{"compound": "HfWRe₂N₆(001)", "space_group": "Cmcm", "method": "DFT (r2SCAN)", "remark": "may be polar", "surface energy [J/m²]": 3.22}
{"compound": "TiNi₁₁Be₈(115)", "space_group": "P4/mmm", "system": "non-spin-polarized", "method": "DFT (r2SCAN)", "surface energy [J/m²]": 2.51}
{"compound": "Ta3B2", "space_group": "P4/mbm", "system": "(221) surface", "method": "DFT (r2SCAN)", "surface energy [J/m²]": 3.52}
{"compound": "Rb3Y2ScSe3S3", "space_group": "Cm", "method": "hybrid DFT (HSE06)", "calculated band gap [eV]": 2.83}